Within r2SCAN molecular dynamics, the recoil ejection of Al from the surface of clean Al(100) surface (Al kicked along the outward surface normal with 12.36 eV, bonded by 12 Al-Al bonds, 2.03 Å beneath the topmost atom, 1.27 nm² supercell, T = 0 K, single trajectory) is found to have a kinetic energy of the aluminum atom's motion normal to the surface at 51.96 fs into the trajectory of 4.48 eV, a kinetic energy of the aluminum atom's motion normal to the surface at 60.12 fs into the trajectory of 3.94 eV, a kinetic energy of the aluminum atom's motion normal to the surface at 70.64 fs into the trajectory of 3.33 eV, a kinetic energy of the aluminum atom's motion normal to the surface at 80.14 fs into the trajectory of 2.87 eV, a kinetic energy of the aluminum atom's motion normal to the surface at 92.55 fs into the trajectory of 2.37 eV and a kinetic energy of the aluminum atom's motion normal to the surface at 106.24 fs into the trajectory of 1.94 eV.